Calculated properties

alpha-Al2O3 in R-3c, Co on Al's site, neutral, 1e20 defects/cm³, averaged over directions by r2SCAN + T-matrix and Boltzmann transport (remark: this method missed its lab check) -> κL at 200 K 67.9 W/(m K), κL at 400 K 25.7 W/(m K), κL at 600 K 16.5 W/(m K)
gas-phase DEA reaction AlOI + e⁻ → AlI⁻ + O by ωB97M-V//ωB97X-D3(BJ) (remark: not checked against measurements) -> thermodynamic threshold energy at 0 K 3.93 eV
amorphous Ga-Zn mixed oxide with a molar Ga-to-Zn ratio of 1:2, O atom (bonded to 1 Ga and 3 Zn; 3.40 Å from the defect) at interstitial H (charge -1; as a hydroxyl; nearest metals Zn at 2.3 Å, Zn at 2.4 Å, Ga at 2.6 Å, Ga at 2.6 Å and Ga at 2.9 Å) by r2SCAN (remark: not checked against measurements; a learned potential made the glass; metals trap two of the electrons, and in HSE06 such forms are almost never as stable as charge +1; without the cell's charged background, about 0.2 eV higher per unit of positive charge; with the core hole its sign may differ) -> O 1s binding energy shift without final-state effects, relative to the O average in the defect-free film 0.47 eV, O 1s binding energy shift in the initial-state approximation, relative to the same atom without the defect 0.22 eV
hydroxylated m-HfO2(-111) slab with 2.3 singly coordinated and 2.3 bridge-bonded OH groups per nm² of surface, N atom (in C4H13HfN2; bonded to 2 C and Hf, and to Hf of the surface) of the adsorbed product of the step O-Hf(NMe2)3* → O-HfH(NMe2)2* + MeN=CH2 (earlier: Hf(NMe2)4 binds at O-H and loses NMe2 as HNMe2), adsorbate coverage of 0.76 per nm² by r2SCAN+rVV10 (remark: the product may have lower forms) -> smallest bond length d(N–C) 1.47 Å, N-C bond length (max) 1.48 Å, bond length d(N-Hf) 2.16 Å, interatomic distance of the N-Hf bond (adsorbate to substrate) 2.39 Å, height relative to the topmost heavy atom of the surface before adsorption 0.6 Å